Calculated properties

- beta-Si3N4 (space group No. 176), (Mg_Si–P_Si) defect complex, charge +1, spin 1, about C1 symmetry, nucleus: Si with 4 N at 1.72 to 1.74 Å, 3.54 Å from the atom with the most spin: HSE06 local spin population from Voronoi analysis 0.000 electrons, s-orbital spin population in the atom's PAW sphere -0.004 electrons, p-orbital spin population in the atom's PAW sphere -0.008 electrons, integrated d spin density inside the atomic PAW sphere 0.006 electrons
- diamond cubic Si (space group Fd-3m), Se on Si's site next to interstitial Cl, charge 0, spin 1/2, about Cs symmetry, nucleus: Se with 3 Si at 2.41 to 2.47 Å and 1 Cl at 2.69 Å, part of the defect, 2.46 Å from the atom with the most spin: HSE06 (remark: probably depends on the cell's size; sensitive to the k-mesh) local spin population from Voronoi analysis 0.035 electrons, s-orbital spin population in the atom's PAW sphere 0.013 electrons, p-orbital spin population in the atom's PAW sphere 0.015 electrons, integrated d spin density inside the atomic PAW sphere 0.001 electrons
- monoclinic HfO2, Rh_i center, charge 0, spin 1/2, about C1 symmetry, nucleus: Hf with 7 O at 2.04 to 2.24 Å, 4.05 Å from the atom with the most spin: DD-PBE0 on HSE06 geometries (remark: this charge is never the stable one) local spin population from Voronoi analysis 0.006 electrons
- ordered Hf0.5Zr0.5O2 (space group No. 7), (Al_Zr–N_O) defect complex, polar orthorhombic phase, Hf and Zr in alternate (001) planes, charge +1, spin 1/2, on the O site with 1 Hf and 2 Zr at a mean 2.11 Å, about C1 symmetry, nucleus: Hf with 7 O at 2.05 to 2.27 Å, 3.06 Å from the atom with the most spin: HSE06 local spin population from Voronoi analysis 0.009 electrons, s-orbital spin population in the atom's PAW sphere 0.001 electrons, p-orbital spin population in the atom's PAW sphere 0.001 electrons, integrated d spin density inside the atomic PAW sphere 0.006 electrons
- monoclinic ZrO2, (Cl_O–Ta_Zr) defect complex, charge +1, spin 1/2, on the O site with 3 Zr at a mean 2.09 Å, about C1 symmetry, nucleus: Zr with 7 O at 2.04 to 2.32 Å, 4.0 Å from the atom with the most spin: PBEsol on HSE06 geometries local spin population from Voronoi analysis 0.035 electrons
- 4H-SiC, (P_Si–Ti_Si) defect complex, 4H polytype, charge 0, spin 1/2, on the quasi-cubic site of Si and the quasi-cubic site of Si, about C1 symmetry, nucleus: Si with 4 C at 1.84 to 1.89 Å, 3.09 Å from the atom with the most spin: r2SCAN on HSE06 geometries local spin population from Voronoi analysis 0.013 electrons
- wurtzite AlN (space group No. 186), (B_Al–Hf_Al) defect complex, charge 0, spin 1/2, about C1 symmetry, nucleus: Hf with 5 N at 2.06 to 2.82 Å, part of the defect and with the most spin: PBEsol on HSE06 geometries local spin population from Voronoi analysis 0.340 electrons
- zinc-blende SiGe (space group F-43m), Ni on Si's site, an ordered alloy, charge -1, spin 1/2, about Cs symmetry, nucleus: Si with 4 Ge at 2.40 to 2.43 Å, 3.71 Å from the atom with the most spin, mean of 2 alike: HSE06 (remark: not the lowest state that a search found; not HSE06's ground state) local spin population from Voronoi analysis 0.005 electrons, s-orbital spin population in the atom's PAW sphere 0.002 electrons, p-orbital spin population in the atom's PAW sphere 0.002 electrons
- wurtzite ZnO, (Ag_Zn–Al_Zn) defect complex, charge +1, spin 1/2, about C1 symmetry, nucleus: Ag with 4 O at 2.10 to 2.40 Å, part of the defect and with the most spin: HSE06 local spin population from Voronoi analysis 0.422 electrons, s-orbital spin population in the atom's PAW sphere -0.006 electrons, p-orbital spin population in the atom's PAW sphere 0.006 electrons, integrated d spin density inside the atomic PAW sphere 0.404 electrons
- rocksalt MgO, (Sc_Mg–Ti_Mg) defect complex, charge 0, spin 3/2, about C2v symmetry, nucleus: Ti with 6 O at 2.17 to 2.23 Å, part of the defect and with the most spin: HSE06 local spin population from Voronoi analysis 1.958 electrons, s-orbital spin population in the atom's PAW sphere 0.014 electrons, p-orbital spin population in the atom's PAW sphere 0.020 electrons, integrated d spin density inside the atomic PAW sphere 1.790 electrons
- alpha-Ge, vanadium interstitial, at the measured lattice, charge +2, spin 3/2, about Td symmetry, nucleus: Ge with 4 Ge at 2.45 to 2.52 Å and 1 V at 2.86 Å, 2.86 Å from the atom with the most spin, mean of 6 alike: r2SCAN on HSE06 geometries local spin population from Voronoi analysis 0.053 electrons
- cubic diamond (C), (S_C–S_C) defect complex, charge +1, spin 1/2, about C2h symmetry, nucleus: C with 4 C at 1.54 to 1.58 Å, 2.62 Å from the atom with the most spin, mean of 4 alike: r2SCAN on HSE06 geometries local spin population from Voronoi analysis 0.001 electrons